First-principles data

According to HSE06 on r2SCAN geometries, a Ga atom (bonded to 4 O; 3.77 Å from the defect) at an O vacancy (charge +2; the missing O was bonded to 1 Ga and 3 Zn; nearest metals Zn at 1.8 Å, Ga at 2.0 Å, Zn at 2.8 Å, Zn at 2.8 Å and In at 3.5 Å) in a-InGaZnO4 (low density, 5.24 g/cc) (remark: such values missed their lab check; a learned potential made the glass; includes a lasting rearrangement of the glass) has a ⁷¹Ga quadrupolar coupling constant C_Q of -18.1 MHz.